Computed values

According to PET-OMat-S (machine-learned potential), Sc2Ni11AuIn2 (I4/mmm) has a lowest zone-centre optic mode frequency (negative when imaginary) of 79.04 cm^-1.